First-principles data

The initial uptake of (cyclopentadienyl)tris(dimethylamido)hafnium after the inhibitor trimethoxy(propyl)silane (100 Pa; a full layer wherever it stays) on clean (0001) surface of ruthenium in comparison with amorphous HfO₂ bearing 6.7 OH per square nanometer (precursor at 10 Pa) was studied in transition-state theory on r²SCAN+rVV10 (no better than guessing on published processes) (remark: this method missed its lab check on sticking probabilities; first steps on ideal surfaces, not a film's selectivity; one patch of a glass that a learned potential made; this approach missed its lab check on selectivity; uptake on Ru(0001) may be too high), where its log10(R_Ru(0001)/R_HfO₂) for uptake at 150 °C equals 17.9.